Simulation summary

[ωB97M-V/SMD//B3LYP-D4] F⁻-mediated splitting of InCl₂(H₂O)-NHIn(OH)₂(H₂O) (InN model cluster) at its In–N bond under aqueous conditions, 3 additional explicit water molecules, 1 M etchant, pathway in which the metal first binds the incoming group (remark: this method missed its lab check; the change with temperature is unreliable; the metal has fewer neighbors than in many solids, so may react far more easily than its film; the metal may hold too few waters; ωB97M-V's barriers on metals are below measured ones; forms with a further bridge, which can be much lower, were left out): Δ‡G at 80 °C (greatest increase from the reactants or any preceding local minimum) = 71.0 kJ/mol, common logarithm of the transition-state theory (TST) rate per bond per second in 1 molar etchant at 80 °C = 2.4
[LAK on r2SCAN geometries] amorphous In-Ga oxide (In:Ga = 2:1), In atom (bonded to 5 O and 1 H; to 6 O without the defect; 1.90 Å from the defect) at interstitial H (charge -1; as H on metal; nearest metals Ga at 1.7 Å, In at 1.9 Å, Ga at 3.0 Å, In at 3.2 Å and In at 3.4 Å) (remark: such values missed their lab check, which had only other elements; a learned potential made the glass; the structure isn't a minimum in HSE06; usually not the lowest form at this charge): ¹¹⁵In C_Q = -171 MHz
[r2SCAN] Al₃Ir in P6₃/mmc, #194, freestanding 1.94-nm-thick (101̄0)-oriented thin film, 16 atomic layers thick, Al-terminated top and bottom, current in the [12̄10] direction at 300 K, site-projected within atomic spheres (remark: partly reconstructed from the ideal cut): ballistic conductance projected onto layer 1 from the top (Al), normalised to the total = 5.3 %, relative contribution of atomic layer 2 from the top (aluminum and iridium) to the ballistic conductance = 12.0 %, relative contribution of atomic layer 3 from the top (aluminum and iridium) to the ballistic conductance = 12.6 %, ballistic conductance projected onto layer 4 from the top (Al), normalised to the total = 2.4 %, relative contribution of atomic layer 5 from the top (aluminum and iridium) to the ballistic conductance = 6.5 %, relative contribution of atomic layer 6 from the top (aluminum and iridium) to the ballistic conductance = 5.4 %
[LDA on r2SCAN+rVV10 geometries] ferroelectric Pca2_1 ZrO₂(111) film sandwiched between Ru(0001) electrodes under short-circuit conditions, 6 cation planes thick, hcp Ru strained to fit the film, abrupt single-domain model, polarization counted from cubic fluorite, with 1/2 O added for each outermost cation at its top interface, polarized away from the top interface (remark: the same calculation in HSE06 missed its lab check): n-type SBH (polarization away from the interface) = 1.76 eV, electron Schottky barrier height with polarization pointing toward the interface = 1.58 eV, Φ_p (P pointing away from the interface) = 2.01 eV, φ_Bp at the interface where P points from the film into the electrode = 2.19 eV
[BEEF-vdW on rev-vdW-DF2 geometries] uncoated MgO(100) substrate, ordered monolayer of the sulfonic acid C12H26O3S (R-SO3H → RSO3* + H*, R = dodecyl, H* on a surface anion), 2-molecule cell, 3.25 molecules/nm² (remark: this kind of calculation missed its lab check; such changes were mostly too negative): coating-induced vacuum level shift without band bending = 1.43 eV
[ωB97M-V//ωB97X-D3(BJ)] gaseous Hf(NiPr2)(OMe)3, name: (diisopropylamido)trimethoxohafnium: N 2p character of the orbital vacated on vertical ionization = 69 %, C 2p character of the orbital vacated on vertical ionization = 11 %, Hf 5d character of the orbital vacated on vertical ionization = 6 %, H 1s character of the orbital vacated on vertical ionization = 6 %, root-mean-square (RMS) radius of the orbital from which the electron is removed in vertical ionization = 1.7 angstrom
[r2SCAN + harmonic transition-state theory] AlOs in Pm3̄m, #221, migration of the Ar interstitial, in a 1 bar argon atmosphere, treated as a dilute solid solution with no compound phases (remark: not checked against measurements; the small cell strains the interstitial, raising its energy; the small cell strains the saddle, raising its energy): common logarithm of the permeability coefficient in atoms per metre per second at 100 °C = -160.6, common logarithm of the permeability coefficient in atoms per metre per second at 400 °C = -82.2, common logarithm of the permeability coefficient in atoms per metre per second at 800 °C = -45.7
[r2SCAN+rVV10//rev-vdW-DF2] reaction Mo(CO)₆* → Mo(CO)₅* + CO* on Si-terminated tetragonal MoSi₂(112) precovered with 4.8 H per nm², supercell area of 1.65 nm² (remark: the same calculation in rev-vdW-DF2 missed its lab check on clean surfaces' barriers; it binds differently on the clean surface): change in transition-state energy from the clean surface, with both energies relative to the gas = 0.09 eV
[DD-PBE0 on HSE06 geometries] β-gallium oxide in C2/m, #12, defect pair of Ga-site Be and Ga-site Si, charge +1, spin 1/2, on the Ga site with 4 O at a mean 1.84 Å and the Ga site with 4 O at a mean 1.84 Å, about Cs symmetry, nucleus: O with 1 Be at 2.04 Å and 2 Ga at 2.06 Å, with the most spin: isotropic ¹⁷O hyperfine constant A_iso = -52.6 MHz, axial component of the ¹⁷O hyperfine tensor, (A∥ − A_iso)/2 = -135 MHz, e²qQ/h for ¹⁷O = -14.3 MHz, net unpaired spin inside the atomic Voronoi polyhedron = 0.925 electrons
[r2SCAN+rVV10 on r2SCAN geometries] (110) surface of tungsten, initially bare, with 3.5 hydrogen atoms added per square nanometer, recoil ejection of WH from the surface, kick along the outward normal to the group WH as a whole with ligands that it shared with its neighbours, which has 10 W-W and 2 H-W bonds to the surface and whose W lies 1.06 Å below the highest atom, 0.85 nm² cell at 0 K (remark: the same calculation in r2SCAN missed its lab check on differences between elements' cohesive energies): energy cost of removing a neutral WH group with both fragment and surface held rigid = 11.55 eV
[ωB97X-D3(BJ)] the gas-phase oxidative addition Rh(MeCp) + PH3 → RhH(MeCp)(PH2): Hirshfeld stockholder charge of the first reactant's rhodium atom = 0.23 e, P–H interatomic distance for the bond undergoing reaction in the second reactant = 1.42 angstrom, Mayer's bond order for the reacting phosphorus-hydrogen bond in the second-listed reactant = 0.98, net atomic charge of P in the second reactant from Hirshfeld analysis = 0.02 e
[DD-PBE0 on HSE06 geometries] alpha-Al2O3 in R-3c, Zr on Al's site next to Zr on Al's site, charge +1, spin 1/2, about D3 symmetry, nucleus: Al with 6 O at 1.81 to 2.00 Å, 2.93 Å from the atom with the most spin, mean of 6 alike: ²⁷Al C_Q = 2.59 MHz, net unpaired spin inside the atomic Voronoi polyhedron = 0.001 electrons
[LDA] Ge- and Sn-codoped o-ZrO₂ (Pca2₁), Ge at 6.25% and Sn at 6.25% of the cation sublattice, 0 GPa, Zr₂₈Ge₂Sn₂O₆₄ quasirandom supercell, single configuration, single domain, 1-axis on the long axis, 3-axis on the polarization vector as defined from cubic fluorite (remark: not checked against measurements): piezoelectric coefficient e33 = -2.37 C m⁻², piezoelectric coefficient e31 = -2.27 C m⁻², piezoelectric coefficient e32 = -2.32 C m⁻², piezoelectric coefficient e15 = -0.28 C m⁻², piezoelectric coefficient e24 = 0.98 C m⁻²
[ωB97M-V//ωB97X-D3(BJ)] the gas-phase abstraction Ga(C2H5)3 + Br → Ga(CH3CH)(C2H5)2 + HBr (remark: this method missed its lab check on activation energies; the saddle lies below the separated products; a lower saddle may exist): enthalpy barrier at 298 K with respect to the free reactants on the doublet potential energy surface = 18.2 kJ/mol
[r2SCAN+rVV10] atomic N adsorbed on AlN(10-10), with one F on each top Al and one H on each top N, surface coverage 1.08 /nm² (remark: a bond of the surface opens): total Bader charge summed over the adsorbate atoms, net of nuclear charge = -1.51 e, ΔE_vac on adsorption = -0.01 eV, adsorbate magnetic moment, Hirshfeld spin analysis, magnitude = 0.21 μB
[r2SCAN+rVV10//rev-vdW-DF2] SiI3OCH(CH2N(CH3)2)(CH3) adsorbed on Ni/Si-terminated NiSi(010) (axes b < a < c) (remark: the same calculation in rev-vdW-DF2 missed its lab check; the surface itself rearranges): E_ads (negative if bound) = -2.05 eV, formation energy (against CH4(g), NH3(g), H2O(g), SiH4(g), HI(g) and H2(g)) = 0.02 eV